clean Si0.5Ge0.5(001)-2×1, band of the Si-H stretch of SiH bonded to two Ge and Si (one mode per cell) at the reacting site after the step SiH4(g) → SiH3* + H* (at the two atoms of one dimer (bare Si and bare Si)), 2.5 nm² supercell | r²SCAN+rVV10 (remark: not checked against measurements; this method's intensities are noisy on Si and Ge, and weak ones by twofold or more; the product may have lower forms) | I$_{IR}$ per cell (E ⊥ surface) 13 km/mol
the gas-phase dissociation CrOBr3⁻ → CrOBr2 + Br⁻ | ωB97M-V//ωB97X-D3(BJ) (remark: not checked against measurements; unsure, as CCSD(T) disagrees) | reaction energy for dissociation at 0 K 2.77 eV
CH$_3$CHCH$_2$* → CH$_3$CHCH* + H* on Al/Sc-terminated Al$_3$Sc(111) | RPBE//rev-vdW-DF2 | reaction barrier measured from the adsorbed reactant 0.97 eV | energy of the activated complex relative to the reactant in the gas phase 0.99 eV
gas-phase reaction H2O + cyclo[CH2SiH2CH2SiH2] → CH3SiH2CH2SiH2OH, second reactant: a molecular model of a carbosilane ring of two Si; surface modeled: a low-k organosilicate | PW6B95-D3(BJ)//ωB97X-D3(BJ) (remark: not checked against measurements) | singlet TS enthalpy relative to isolated reactants (T = 298 K) 126.7 kJ/mol
(Mg, Hf)-codoped w-AlN with Mg on 16.7% and Hf on 16.7% of cation sites, no applied stress, one quasirandom Al$_{32}$Mg$_8$Hf$_8$N$_{48}$ supercell, single-domain homogeneous reversal by way of the h-BN-type structure | r²SCAN+rVV10 (remark: not checked against measurements) | polarisation switching barrier 100.2 meV per formula unit | energy difference between the reversed and initial states at fixed dopant positions -6.2 meV per formula unit | P$_s$ along c (ΔP/2) 116.4 μC/cm²
amorphous GaF$_3$, reaction GaCl2* + F* + SiCl4(g) → GaCl3* + SiFCl3(g) at a top Ga atom (originally bonded to 5 F), surface unit cell of 1.39 nm² | RPBE//r²SCAN+rVV10 (remark: not checked against measurements; a state may be metastable; one site of one small amorphous model) | energy change on ligand uptake -0.16 eV
aqueous oxidation of the Si-Si bond of Si(OH)3-SiH3 (a cluster model of silicon) by peracetic acid with HF, stepwise oxidation by 1 molar preassociated etchant with 3 added explicit waters | PBE0-D3(BJ)/SMD//B3LYP-D4 (remark: this method missed its lab check) | Gibbs free energy of the reactant complex relative to the separated reactants at 25 °C 8.2 kJ/mol | free energy of TS1 with respect to the isolated reactants at 25 °C (Si–O formation with 2 H transfers) 64.9 kJ/mol | free energy ΔG of the reaction intermediate referenced to infinitely separated reactants (adduct, 25 °C) 62.3 kJ/mol | second transition-state free energy at 25 °C for silicon–oxygen bond formation with hydrogen transfer and cleavage of the Si–Si and O–O bonds, referenced to infinitely separated reactants 68.3 kJ/mol | Gibbs free energy change from the separated reactants to the product complex at 25 °C -520.5 kJ/mol
amorphous InGaZnO4 (cooled at 270 K/ps), Zn atom (bonded to 5 O; to 4 O without the defect; 3.50 Å from the defect) at an O vacancy holding two H (charge 0; as two H on metals; the missing O was bonded to 1 In, 1 Ga and 2 Zn; nearest metals Ga at 1.9 Å, Zn at 2.1 Å, Zn at 3.1 Å, In at 3.3 Å and In at 3.4 Å) | HSE06 on r²SCAN geometries (remark: such values missed their lab check; a learned potential made the glass; includes a lasting rearrangement of the glass) | C_Q(⁶⁷Zn) -27.9 MHz
4H-silicon carbide, diffusion of Si-site P via Si vacancies, path: the lowest for long-range travel within one plane, charge -2 | PBEsol (remark: a rival form or path lies close; not checked against measurements) | migration volume (positive if pressure raises the barrier) -1.4 Å3
rs-Al$_{0.75}$Sc$_{0.25}$N doped with 12.5 cat.% Ca and compensated by V_N on 4.17% of the N sites, cell and ions relaxed to zero stress, single Al$_{30}$Sc$_{12}$Ca$_6$N$_{46}$ SQS cell | r²SCAN+rVV10 (remark: this method missed its lab check) | E − E$_{wz}$ 113.3 meV per formula unit
gas-phase ion-pair formation e⁻ + TaMeCl4 → TaMeCl3⁺ + Cl⁻ + e⁻ | PBE0-D3(BJ)//ωB97X-D3(BJ) (remark: not checked against measurements) | thermochemical reaction threshold ΔE(0 K) 7.11 eV
amorphous In-Ga-Zn oxide (In:Ga:Zn = 2:1:2), O atom (bonded to 2 In and 1 Zn; 2.98 Å from the defect) at interstitial H (charge -1; as a hydroxyl; nearest metals Zn at 2.3 Å, Ga at 2.5 Å, Ga at 2.5 Å, Zn at 2.6 Å and Zn at 2.8 Å) | LAK on r²SCAN geometries (remark: such values missed their lab check; a learned potential made the glass; metals trap two of the electrons, and in HSE06 such forms are almost never as stable as charge +1) | ¹⁷O NMR quadrupolar coupling parameter C_Q 3.68 MHz
aqueous species Ru(OH)$_3$(H$_2$O)$_3$⁺, octahedrally coordinated, triplet spin state | B3LYP-D4/C-PCM with no outer waters | shortest Ru–O(hydroxo) bond distance 1.884 Å | d$_{max}$(Ru–OH) 1.920 Å | shortest Ru–O(aqua) bond length 2.131 Å | longest Ru–OH2 bond length 2.152 Å
tetragonal La$_3$V$_2$N$_6$ (I4/mmm), cell and coordinates from the r²SCAN meta-GGA | r²SCAN+SOC + Boltzmann transport with a constant relaxation time (remark: the same calculation in r2SCAN missed its lab check on Hall coefficients for a constant mean free path; so anisotropic that a polycrystal's value can lie far from the mean) | initial slope dρ_H/dB of the ordinary Hall resistivity for B ∥ a at 295 K (negative if electron-like) -5.82 ×10⁻¹⁰ m³/C | normal Hall coefficient at 295 K in a weak magnetic field parallel to c (negative for n-type conduction) -9.09 ×10⁻¹⁰ m³/C | direction-averaged ordinary low-field Hall coefficient R$_H$ at 295 K (negative for electrons) -6.91 ×10⁻¹⁰ m³/C
single molybdenum atom on the (100) face of palladium | transition-state theory on r²SCAN+rVV10 with PBEsol's prefactor (remark: this method missed its lab check on barriers; the adatom is metastable, as it's lower once it enters or rearranges the surface; functionals disagree on its spin; the slab's magnetism may be an artefact) | k$_{hop}$ per path along the easiest direction (T = 25 °C) 5.1e-12 s⁻¹ | k$_{hop}$ per path along the easiest direction (T = 100 °C) 3.4e-07 s⁻¹ | k$_{hop}$ per path along the easiest direction (T = 250 °C) 0.11 s⁻¹ | k$_{hop}$ per path along the easiest direction (T = 400 °C) 120 s⁻¹
a-SiO$_2$ slab with 4.1 surface OH per nm², reaction Ru(tmm)(CO)3 → Ru(tmm)(CO)2* + CO (Ru(tmm)(CO)3 = tricarbonyl(trimethylenemethane)ruthenium) at a full inhibitor layer of CF3COOH (bound by CF3COOH + OH* → C2O2F3* + H2O; 3.4 per nm²), 1.45 nm² supercell, gas pressure 10 Pa | transition-state theory on optB88-vdW//r²SCAN+rVV10 (remark: not checked against measurements; an unconfirmed saddle; one patch of a glass that a learned potential made; the separated products may be too high; the slab has a lower form; with estimated vibrations) | log10 of the net turnover frequency in s⁻¹ at 150 °C, neglecting competing reactions -18.4 | log10 of the net turnover frequency in s⁻¹ at 250 °C, neglecting competing reactions -15.2 | log10 of the net turnover frequency in s⁻¹ at 350 °C, neglecting competing reactions -13.0